a-In-Ga-O (cation ratio In:Ga = 2:1), O atom (bonded to 2 In and 1 Ga at 1.95 to 2.25 Å), quenched, defect-free, sample ID 2
functional: r²SCAN with semicore states
remark: such values missed their lab check; a learned potential made the glass
¹⁷O quadrupolar coupling constant C_Q: -5.64 MHz

clean (110) facet of W, hexafluoroacetylacetone (enol) adsorbed, surface cell area 1.13 nm², p = 10 Pa
functional: transition-state theory on rev-vdW-DF2//r²SCAN+rVV10
remark: this method missed its lab check on desorption
log10(equilibrium coverage) of the molecularly adsorbed species at 250 °C, as a fraction of sites and with reactions neglected: 0.0

tetragonal molybdenum disilicide, Be on the Mo site (Be_Mo)
functional: DFT-PBEsol
remark: not checked against measurements
algebraically smallest eigenvalue of Pij, the elastic dipole tensor (positive if the crystal expands): -4.9 eV
intermediate eigenvalue of the elastic dipole tensor (positive for lattice expansion): 0.5 eV
largest principal value of the elastic dipole tensor (positive for lattice expansion): 0.5 eV

CNH2_ads → NH2_ads + C_ads on RhSi(011) (MnP prototype, Si surface termination, Miller indices for b < a < c)
functional: r²SCAN+rVV10//rev-vdW-DF2
remark: the same calculation in rev-vdW-DF2 missed its lab check
Ea from the adsorbed reactant: 1.44 eV

3-atom Cu cluster on bare hexagonal La2O3(0001), lowest-energy 2D structure, lying flat
functional: r²SCAN+rVV10
shortest intracluster Cu–Cu distance: 2.27 angstrom
minimum distance to surface O atoms: 1.87 angstrom
sum of the Bader charges of the cluster atoms: -0.06 e
cluster-projected net spin moment, Hirshfeld scheme: 0.5 Bohr magnetons
E_adh (vs. isolated cluster at its as-adsorbed geometry, positive if bound): 3.22 eV

β-silicon nitride, P-P pair (P_Si–P_Si), lowest-energy configuration for each charge state
functional: DFT-HSE06
remark: not checked against measurements
ε(0/-2) − E_VBM at ΔV/V = -1.5% (hydrostatic): 4.647 eV
ε(0/-2) − E_VBM at ΔV/V = +1.5% (hydrostatic): 4.519 eV
ε(0/-2) − E_VBM at -2% biaxial (001) strain: 4.552 eV
ε(0/-2) − E_VBM at +2% biaxial (001) strain: 4.595 eV
ε(0/-2) − E_VBM for the lowest-energy orientation under [100] uniaxial stress at -1% strain: 4.580 eV
ε(0/-2) − E_VBM for the lowest-energy orientation under [100] uniaxial stress at +1% strain: 4.584 eV

non-crystalline SiO2 with 4.1 surface OH groups per square nanometer, reaction Mo(CO)6 → Mo(CO)5* + CO, surface cell area 1.45 nm², p = 10 Pa
functional: transition-state theory on optB88-vdW//r²SCAN+rVV10
remark: r2SCAN+rVV10 missed its lab check on sticking probabilities; one patch of a glass that a learned potential made; the slab has a lower form
Arrhenius activation energy for reaction from the adsorbed state (250 °C): 1.08 eV
log10 of the rate constant from the adsorbed state in s⁻¹ at 250 °C: 2.9
common logarithm of the rate coefficient for the reverse process (per second) at 250 °C: 9.4
lg of the reactive collision probability at the surface at 250 °C: -6.6

wurtzite Al0.67Sc0.33N containing 16.7 at.% lanthanum relative to total cations, (0001) thin film under +2% biaxial strain, one quasirandom Al24Sc16La8N48 supercell, monodomain state
functional: DFT-r2SCAN
remark: not checked against measurements
C11: 201 GPa
C12: 114 GPa
C13: 110 GPa
C33: 180 GPa
C44: 81 GPa